| crystal | space group | case | theory | remark | result |
|---|---|---|---|---|---|
| HfO2 | Pca21 | Y on Hf's site next to Y on Hf's site, in its lowest form at each charge | r2SCAN meta-GGA | the pair may not be bound; not checked against measurements | lowest principal elastic dipole moment at charge -2 and E_F = E_v (positive sign: defect expands the lattice) 15.7 eV; intermediate principal value of the force dipole tensor (elastic dipole, positive for dilation of the crystal) in the -2 charge state, E_F at the valence band top 21.1 eV; largest principal value of the elastic dipole tensor in charge state -2 with the Fermi level at the VBM (positive for lattice expansion) 28.4 eV |
| 4H-CSi | P63mc | As–Cl complex (As_Si–Cl_C), ground-state configuration in each charge state | r2SCAN meta-GGA | not checked against measurements | lowest eigenvalue of the elastic dipole tensor in charge state 0 (positive for lattice expansion) 21.1 eV; intermediate eigenvalue of the elastic dipole tensor in charge state 0 (positive for lattice expansion) 24.8 eV; largest eigenvalue of the defect force-dipole tensor at charge 0 (positive when the defect expands the lattice) 26.5 eV |